Calculated properties

## BaSrPb2O6 in Cmmm
SevenNet-0 (machine-learned potential) results
formation energy: -1.73 eV/atom

## MoSeTe in No. 164, (0001)-plane biaxial strain: -3.6%
optB88-vdW results
volume per atom: 23.2 Å^3/atom